crystal & symmetry & system & theory & result \\
\hline
Y$_2$Ni$_4$ZnAs$_3$ & C222 & point defect Au$_{Ni}$ (site 2 of 3), 1 in 12 & DFT-PBEsol & density of states N(E) averaged over approximately E$_F$ ± 0.4 eV 0.513 states/eV per atom \\
La$_2$Ni$_4$AlP$_3$ & P-4m2 & point defect Zn$_{Al}$, 1 in 4 & DFT-r2SCAN & density of states N(E) averaged over approximately E$_F$ ± 0.4 eV 0.549 states/eV per atom \\
Sr$_2$Au$_3$Ga & Pmm2 & - & DFT-HSE06 & density of states N(E) averaged over approximately E$_F$ ± 0.4 eV 0.455 states/eV per atom \\
TaNb$_7$N$_5$ & Amm2 & neutral point defect V$_{Nb}$ (site 1 of 4), 26-atom cell & r2SCAN+SOC & density of states N(E) averaged over approximately E$_F$ ± 0.4 eV 0.481 states/eV per atom \\
TaNb$_4$VC$_3$ & P3m1 & point defect N$_{C}$ (next to 3 Nb and 3 V), 1 in 12 & DFT-PBEsol & density of states N(E) averaged over approximately E$_F$ ± 0.4 eV 0.493 states/eV per atom \\
Nb$_2$Te & P4/nmm & neutral point defect Nb$_{Te}$, 24-atom cell & TASK & density of states N(E) averaged over approximately E$_F$ ± 0.4 eV 0.559 states/eV per atom \\
TiTaAl4 & I-4m2 & neutral Ta vacancy, 24-atom cell & DFT-r2SCAN & density of states N(E) averaged over approximately E$_F$ ± 0.4 eV 0.402 states/eV per atom \\
AgTeF$_6$ & Fm-3m & neutral point defect F$_{i}$, 32-atom cell & r2SCAN+SOC & density of states N(E) averaged over approximately E$_F$ ± 0.4 eV 0.380 states/eV per atom \\
CaScZn$_4$ & F-43m & - & DFT-PBEsol & density of states N(E) averaged over approximately E$_F$ ± 0.4 eV 0.557 states/eV per atom \\
CoAu$_2$CuSn$_4$ & P2/m & point defect Cd$_{Cu}$, 1 in 4 & DFT-PBEsol & density of states N(E) averaged over approximately E$_F$ ± 0.4 eV 0.503 states/eV per atom \\
Ti$_2$Pt$_3$Pd$_3$ & P6$_3$/mmc & neutral point defect Ti$_{Pd}$, 48-atom cell & DFT-r2SCAN & density of states N(E) averaged over approximately E$_F$ ± 0.4 eV 0.447 states/eV per atom \\
Ni$_3$CuS$_8$ & R-3 & neutral point defect V$_{S}$ (next to 1 Cu, 2 Ni and 1 S), 24-atom cell & DFT-r2SCAN & density of states N(E) averaged over approximately E$_F$ ± 0.4 eV 0.488 states/eV per atom; electron spin polarization in an energy window around E$_F$ 5.59 %; net μ$_{spin}$ per cell 6.134 Bohr magnetons; largest atomic spin magnetic moment 1.033 Bohr magnetons \\
La$_8$GeTe$_4$S$_3$ & R-3m & neutral point defect V$_{La}$ (next to 3 S and 3 Te), 32-atom cell & BEEF-vdW & density of states N(E) averaged over approximately E$_F$ ± 0.4 eV 0.545 states/eV per atom \\
SrCuGa$_2$Al & I-4m2 & point defect Ge$_{Ga}$, 1 in 10 & DFT-r2SCAN & density of states N(E) averaged over approximately E$_F$ ± 0.4 eV 0.320 states/eV per atom \\
MoPd$_6$Al & P4/mmm & - & DFT (LDA) & density of states N(E) averaged over approximately E$_F$ ± 0.4 eV 0.742 states/eV per atom; largest atomic spin magnetic moment 0.002 Bohr magnetons \\
Mo$_2$FeB$_2$ & P4/mbm & point defect Zn$_{Fe}$, 1 in 6 & DFT-r2SCAN & density of states N(E) averaged over approximately E$_F$ ± 0.4 eV 0.450 states/eV per atom; electron spin polarization in an energy window around E$_F$ 8.80 %; net μ$_{spin}$ per cell 13.39 Bohr magnetons; largest atomic spin magnetic moment 2.524 Bohr magnetons \\
HfWSi$_2$C$_4$ & P3m1 & point defect Al$_{Si}$ (site 1 of 2), 1 in 8 & DFT-HSE06 & density of states N(E) averaged over approximately E$_F$ ± 0.4 eV 0.256 states/eV per atom \\
HfNbNiSi2 & C2/m & Co substituting for Ni, 1 in 6 & GAM & density of states N(E) averaged over approximately E$_F$ ± 0.4 eV 0.526 states/eV per atom \\
TaW$_3$S$_5$Se$_3$ & Pm & - & r2SCAN+D3(BJ)-ATM & density of states N(E) averaged over approximately E$_F$ ± 0.4 eV 0.210 states/eV per atom \\
orthorhombic La$_2$CuO$_4$ & - & point defect Pb$_{La}$, 1 in 8 & DFT-PBEsol & density of states N(E) averaged over approximately E$_F$ ± 0.4 eV 0.188 states/eV per atom \\
CrB-type NiB & - & point defect C$_{B}$, 25% C & DFT-r2SCAN & density of states N(E) averaged over approximately E$_F$ ± 0.4 eV 0.398 states/eV per atom \\
V$_8$AlGe$_2$ & C2/m & - & DFT-r2SCAN & density of states N(E) averaged over approximately E$_F$ ± 0.4 eV 0.753 states/eV per atom; modulus of rigidity (Hill average) 83.75 GPa; Young's modulus (Voigt–Reuss–Hill average) 218.1 GPa; polycrystalline Poisson's ratio ν (Hill average) 0.302; polycrystalline P-wave velocity 6.766 km/s; v$_t$ (polycrystal) 3.604 km/s \\
Ca4PdAu2Ag & R-3m & neutral Ag vacancy, 32-atom cell & DFT-HSE06 & density of states N(E) averaged over approximately E$_F$ ± 0.4 eV 0.472 states/eV per atom \\
La$_2$Au$_4$Al$_3$Si & P-4m2 & point defect Pt$_{Au}$ (site 1 of 3), 1 in 16 & DFT-r2SCAN & density of states N(E) averaged over approximately E$_F$ ± 0.4 eV 0.470 states/eV per atom \\